DFT results

crystal; symmetry; method; volume [Å³/atom]
Ge2 Nb1 Si2 Ta1; No. 12; hybrid DFT (HSE06); 15.3